Within band alignment (HSE06, as a correction to r2SCAN+rVV10), the (10-10) surface of NaTlF4 in P63mc (against: Si) is found to have a CBO with respect to Si (HSE06) of -1.64 eV, a HSE06 hole injection barrier from silicon of 4.95 eV and a minimum band offset relative to silicon (HSE06) of -1.64 eV.

Within band alignment (HSE06, as a correction to r2SCAN), the (010) surface of Cd(OH)F in P212121 (against: Si) (remark: edges about 1.0 eV higher on a face of like energy) is found to have a CBO with respect to Si (HSE06) of -0.03 eV, a HSE06 hole injection barrier from silicon of 2.69 eV and a minimum band offset relative to silicon (HSE06) of -0.03 eV.

Within band alignment (HSE06, as a correction to r2SCAN+rVV10), a (121)-oriented K4Ba8SbAs3O4 surface in #6 (against: Si) is found to have a CBO with respect to Si (HSE06) of 3.56 eV, a HSE06 hole injection barrier from silicon of -3.52 eV and a minimum band offset relative to silicon (HSE06) of -3.52 eV.

Within band alignment (HSE06, as a correction to r2SCAN), the (01-12) surface of CaSnF6 in R-3 (against: Si) is found to have a CBO with respect to Si (HSE06) of 0.65 eV, a HSE06 hole injection barrier from silicon of 6.33 eV and a minimum band offset relative to silicon (HSE06) of 0.65 eV.

a (100)-oriented rock salt quicklime surface (atoms: relaxed in HSE06, against: Si) was studied in band alignment (HSE06, as a correction to r2SCAN+rVV10), where its CBO with respect to Si (HSE06) equals 4.61 eV, its HSE06 hole injection barrier from silicon equals -0.43 eV and its minimum band offset relative to silicon (HSE06) equals -0.43 eV.